amorphous-phase InGaZnO4, O atom (bonded to 1 In and 2 Ga; 3.45 Å from the defect) at an O vacancy (charge +2; the missing O was bonded to 2 In and 1 Ga; nearest metals In at 2.3 Å, In at 2.5 Å, Ga at 3.0 Å, In at 3.2 Å and Ga at 3.4 Å) | LAK on r²SCAN geometries (remark: such values missed their lab check; a learned potential made the glass) | C_Q (e²qQ/h) of ¹⁷O: 3.93 MHz